{"compound": "O interstitial near the amorphous HfO2/amorphous SiO2 interface", "system": "host a-HfO2, depth from interface 1: 6.0 Å, bonded neighbors: 2 O at q = +2, 3 Hf at q = -2", "method": "r2SCAN meta-GGA", "remark": "one site in one model; includes a wider rearrangement of the stack; the defect moves or rebonds away from this site; not converged with the cell's size; its depth differs with its charge; the same calculation in HSE06 missed its lab check", "Fermi level above the amorphous HfO2 VBM at which charge states 0 and -2 have equal formation energy [eV]": 0.63}